## Ti2RuZn (P4/mmm), neutral Zn vacancy, 32-atom cell
DFT-r2SCAN results
mean outward shift of the defect site's first shell of neighbours: -0.100 Å
largest shift of a host atom: 0.100 Å

## monoclinic BiNa2SbTe4 (P2/m), neutral Te vacancy (next to 2 Bi, 3 Na and 1 Sb), 32-atom supercell
DFT-r2SCAN results
mean outward shift of the defect site's first shell of neighbours: -0.029 Å
largest shift of a host atom: 0.531 Å

## In2GaAl3As6 (P3m1), neutral As vacancy (site 2 of 6), 36-atom cell
DFT-r2SCAN results
mean outward shift of the defect site's first shell of neighbours: -0.313 Å
largest shift of a host atom: 0.446 Å

## orthorhombic CsCdZn3As3 (cesium cadmium zinc arsenide) (Pmm2), neutral As vacancy (next to 2 Cd and 6 Zn), 32-atom supercell
DFT-r2SCAN results
mean outward shift of the defect site's first shell of neighbours: -0.291 Å
largest shift of a host atom: 0.716 Å

## monoclinic MnLi2TeO6 (C2), neutral Te-on-Li antisite defect (6-fold site), 30-atom supercell
DFT-r2SCAN results
mean outward shift of the defect site's first shell of neighbours: -0.011 Å
largest shift of a host atom: 0.426 Å

## Ga2AlB2As5 (R3m), neutral As vacancy (next to 3 Al and 1 Ga), 30-atom cell
DFT-r2SCAN results
mean outward shift of the defect site's first shell of neighbours: -0.435 Å
largest shift of a host atom: 0.921 Å

## orthorhombic Hf3P (hafnium phosphide) (Cmcm), neutral P vacancy, 24-atom supercell
DFT-r2SCAN results
mean outward shift of the defect site's first shell of neighbours: -0.036 Å
largest shift of a host atom: 0.194 Å

## trigonal CdAg3KC6N6 (P312), neutral N vacancy, 34-atom supercell
DFT-PBEsol results
mean outward shift of the defect site's first shell of neighbours: -0.192 Å
largest shift of a host atom: 1.117 Å

## cubic IrRhZnSi (iridium rhodium zinc silicide) (F-43m), neutral Si-on-Ir antisite defect, 64-atom supercell
DFT-r2SCAN results
mean outward shift of the defect site's first shell of neighbours: 0.022 Å
largest shift of a host atom: 0.100 Å

## rhombohedral Sc-Pt-Ag-Cu compound Sc4Pt2AgCu (R-3m), neutral Sc vacancy (next to 3 Ag, 1 Cu, 4 Pt and 6 Sc), 32-atom supercell
DFT-r2SCAN results
mean outward shift of the defect site's first shell of neighbours: -0.140 Å
largest shift of a host atom: 0.965 Å

## tetragonal Ca2CoPtN (calcium cobalt platinum nitride) (P4/mmm), neutral N vacancy, 30-atom supercell
DFT-r2SCAN results
remark: doubtful
mean outward shift of the defect site's first shell of neighbours: -0.174 Å
largest shift of a host atom: 0.174 Å

## Ta2WSi2 (P4/mbm), neutral Ta-on-W antisite, 30-atom cell
DFT-r2SCAN results
mean outward shift of the defect site's first shell of neighbours: 0.030 Å
largest shift of a host atom: 0.030 Å